Simulation summary

Q: What does r2SCAN meta-GGA give for monoclinic CuAgIn2Te4 [#6] (1 + 1 superlattice)?
A: The formation energy is -0.3 eV per atom.

Task: estimate the PET-OMAD-S (machine-learned potential) result for NbAsP [Cm].
Answer: formation energy -0.7 eV per atom